{"compound": "α-quartz SiO2(0001) with 9.7 OH per nm², all in geminal Si(OH)2 pairs", "system": "etch step (*O)2SiF2 + HF(g) → (*O)SiF3 + *OH (HF breaking the Si-O back bond, with a neighbouring group of the surface as the proton's relay), 1.44 nm² cell", "method": "r2SCAN+rVV10", "remark": "not checked against measurements", "adsorption energy before reaction (negative if bound) [eV]": -0.70}
{"compound": "F-covered Ge(111)", "system": "reaction H(g) + F* → HF(g) (abstraction by a radical) at a surface Ge atom, 1.25 nm² cell", "method": "RPBE//r2SCAN+rVV10", "remark": "not checked against measurements", "adsorption energy before reaction (negative if bound) [eV]": 0.02, "reaction energy (from the separated reactants to the separated products) [eV]": -1.57, "reaction energy (from the separated reactants to the adsorbed products, before desorption) [eV]": -1.66, "desorption energy of the gaseous product [eV]": 0.09}
{"compound": "pristine Si(001)(2×1)", "system": "reaction GeH3SiH3(g) → GeH2SiH3* + H* (dissociative adsorption) at neighbouring atoms of two dimers in one row (bare Si and bare Si), 2.36 nm² cell", "method": "RPBE//r2SCAN+rVV10", "remark": "not checked against measurements", "adsorption energy before reaction (negative if bound) [eV]": 0.06, "reaction energy (from the separated reactants to the product) [eV]": -1.50, "reaction energy (from the separated reactants to the product, at the best site found) [eV]": -1.45}